Calculated properties

S-covered Cu(111) surface at θ = 0.25 ML
functional: DFT (PBEsol)
remark: the added element's arrangement is assumed
workfunction: 5.49 eV